Computed values

We ran r2SCAN+rVV10 with HSE06 band edges on Fm-3m LaTe(100) on I41/amd HfSiO4(110) (remark: this method failed a lab check: a barrier's change between two metals on one substrate) and found that its electron barrier is 1.32 eV and its hole barrier is 5.97 eV.
When a Ti3AlC2 contact on ZnSe(110) is calculated with r2SCAN with HSE06 band edges (remark: this method failed its lab check), the electron barrier is 0.56 eV and the hole barrier is 1.73 eV.
When Au(111) on AlN(10−10) (wurtzite structure) is calculated with r2SCAN+rVV10 with HSE06 band edges, the electron barrier is 3.33 eV.
We ran r2SCAN+rVV10 with HSE06 band edges on P63/mmc Ti2GaC(0001) on P-4m2 Ga2AsP(100) [zincblende (110)] (remark: this method failed a lab check: a barrier's change between two metals on one substrate) and found that its electron barrier is 0.89 eV and its hole barrier is 0.87 eV.
When a HfMo2(110) contact to CuInS2(110) is calculated with r2SCAN+rVV10 with HSE06 band edges (remark: this method failed a lab check: a barrier's change between two metals on one substrate), the electron barrier is 0.17 eV and the hole barrier is 1.02 eV.
When a Pt5Se4(001) contact to Si(110) is calculated with r2SCAN+rVV10 with HSE06 band edges (remark: this method failed a lab check: a barrier's change between two metals on one substrate), the electron barrier is 0.54 eV and the hole barrier is 0.57 eV.
When an Y2C3(100) contact to SnO(001) is calculated with r2SCAN+rVV10 with HSE06 band edges (remark: this method failed a lab check: a barrier's change between two metals on one substrate), the electron barrier is -0.28 eV and the hole barrier is 0.53 eV.
We ran r2SCAN+rVV10 with HSE06 band edges on a W2C(010) contact to BeO(10-10) (remark: this method failed a lab check: a barrier's change between two metals on one substrate) and found that its electron barrier is 5.26 eV and its hole barrier is 4.33 eV.
When Co(0001) in contact with ZrSiO4(100) is calculated with r2SCAN+rVV10 with HSE06 band edges, the electron barrier is 2.04 eV.
When a W5Si3(110) contact to AlInAs2(100) [zincblende (110)] is calculated with r2SCAN+rVV10 with HSE06 band edges (remark: this method failed a lab check: a barrier's change between two metals on one substrate), the electron barrier is 0.39 eV and the hole barrier is 1.01 eV.
When a NiAl(110) contact to CaMoO4(112) is calculated with r2SCAN+rVV10 with HSE06 band edges (remark: this method failed a lab check: a barrier's change between two metals on one substrate), the electron barrier is 0.39 eV and the hole barrier is 4.43 eV.
We ran r2SCAN+rVV10 with HSE06 band edges on P63/mcm Zr5Ge3(0001) on P-3m1 SrMg2Sb2(0001) (remark: this method failed a lab check: a barrier's change between two metals on one substrate) and found that its electron barrier is 0.09 eV and its hole barrier is 1.20 eV.
We ran r2SCAN with HSE06 band edges on a NiSi contact on Si(111), with segregated Sc (remark: this method failed its lab check) and found that its electron barrier is 0.29 eV and its hole barrier is 0.82 eV.
When a PtGe contact on 3C-SiC(001) is calculated with r2SCAN with HSE06 band edges (remark: this method failed its lab check), the electron barrier is 0.75 eV and the hole barrier is 1.47 eV.
When an ErAs contact on GaN(0001) is calculated with r2SCAN with HSE06 band edges (remark: this method failed its lab check; 4f levels left out), the electron barrier is -0.11 eV and the hole barrier is 3.27 eV.
We ran r2SCAN+rVV10 with HSE06 band edges on Ag(001) in contact with Li2SiO3(100) and found that its electron barrier is 3.56 eV.